Computed values

Task: estimate the PET-OMAD-S+D3(BJ) (machine-learned potential) result for GaB5N6 [P-62m].
Answer: B0 128 GPa

Task: estimate the PET-OMat-S (machine-learned potential) result for MnCu7Sb4 [Amm2].
Answer: B0 93 GPa